{"compound": "Pt3Hg", "space_group": "Pm-3m", "system": "-0.8% (111) biaxial strain", "method": "DFT (r2SCAN)", "remark": "without LO-TO splitting", "highest phonon wavenumber at q = 0 (without LO–TO splitting) [cm^-1]": 172}